Calculated properties

rhombohedral CaTlSCl in R3m, No. 160
functional: r2SCANh
computed band gap: 3.38 eV

cubic Ta2VFe(110) in Fm-3m, No. 225, 6.5 Å thick film
functional: HSE06
computed band gap: 0.00 eV

monoclinic SrIn2I4(100) in C2/m, No. 12, 6.1 Å thick film
functional: r2SCAN+SOC
computed band gap: 2.77 eV

LiPoO2Br in P21/m, (010) surface, 8.2 Å film
functional: HSE06
computed band gap: 3.86 eV

tetragonal MgAc2O4(100) in I4/mmm, No. 139, 7.9 Å thick film
functional: HSE06
computed band gap: 3.62 eV

Cu2SnS3 in Cmc21, (100) surface, 11.4 Å film
functional: PBEsol
computed band gap: 0.29 eV

monoclinic Be2ZnTe3(010) in Cc, No. 9, 6.1 Å thick film
functional: r2SCAN+rVV10
computed band gap: 1.75 eV

PtS2 in Fd-3m
functional: HISS+SOC
computed band gap: 2.51 eV
experimental value: PtS2 (P-3m1): band gap 0.95 eV

monoclinic Ta2MoO6 in C2/m, No. 12
functional: HSEsol
computed band gap: 0.00 eV

monoclinic Co2AgCu2Al5(010) in Cm, No. 8, 4.0 Å thick film
functional: HSE06
computed band gap: 0.00 eV

tetragonal CaGa3Al in I4mm, No. 107
functional: r²SCAN
computed band gap: 0.00 eV

α-CaF2
functional: r2SCAN+D4
computed band gap: 8.07 eV
experimental value: band gap 12.0 eV (298 K)

tetragonal Sc2MoSi2 in P4/mbm, No. 127
functional: HSE06
computed band gap: 0.00 eV

tetragonal NaCu2N in P4/mmm, No. 123
functional: r²SCAN
computed band gap: 0.00 eV

monoclinic InGa3Se3S in Pm, No. 6, ultrathin sheet, 1 layer thick
functional: PBEsol+D3(BJ)
computed band gap: 1.82 eV

orthorhombic GaAlAsSb(010) in Pmm2, No. 25, 10.5 Å thick film
functional: HISS
computed band gap: 1.20 eV

cubic Ba2ZrTaO6 in Fm-3m, No. 225
functional: HSE06
computed band gap: 0.00 eV

CoAl6Ge2 in P-62m, (10-10) surface, 17.2 Å film
functional: HSE06
computed band gap: 0.00 eV

tetragonal Ca4AgAuCu8As6 in I-42m, No. 121
functional: HSE06
computed band gap: 0.00 eV

monoclinic Cu2Ni2Zn4SiGe in P2/m, No. 10
functional: HSE06
computed band gap: 0.00 eV

monoclinic LaAs2(010) in P21/c, No. 14, 10.2 Å thick film
functional: PBEsol
computed band gap: 0.00 eV

TaNi2Te3 in P21/m, sheet, 2 layers
functional: HISS
computed band gap: 0.00 eV

chalcopyrite ZnGeN2(110), 6.4 Å thick film
functional: HSEsol
computed band gap: 2.63 eV
experimental value: bulk ZnGeN2 (Pna21): band gap 3.3 eV (approximate value)

monoclinic AlGa5P4As2 in Cm, No. 8
functional: PBEsol
computed band gap: 1.18 eV

cubic TaMn2Si in Fm-3m, No. 225
functional: OFR2
computed band gap: 0.00 eV

trigonal Mg2HgZnS4(11-20) in P3m1, No. 156, 4.0 Å thick film
functional: HSE06
computed band gap: 3.57 eV

orthorhombic ordered WSe0.5Te1.5 in Pmc21, No. 26, ultrathin sheet, 1 layer thick
functional: HSE12s
computed band gap: 1.50 eV

tetragonal Ga2BiSb in P-4m2, No. 115
functional: HSE06
computed band gap: 0.00 eV

trigonal SrAg2Te2(11-20) in P-3m1, No. 164, 9.3 Å thick film
functional: HSE06
computed band gap: 2.00 eV

tetragonal ordered GaP0.2As0.8 in I-4m2, No. 119
functional: HSE06
computed band gap: 1.53 eV
experimental value: GaP0.2As0.8 (alloy, F-43m): band gap 1.67 eV (polycrystal, 1e+17 carriers per cm³, 300 K, direct, electroreflectance)

SrCaAg in C2/m, (010) surface, 8.7 Å film
functional: HSE06
computed band gap: 0.00 eV

orthorhombic MgGeSbAs in I212121, No. 24
functional: HSE06
computed band gap: 1.02 eV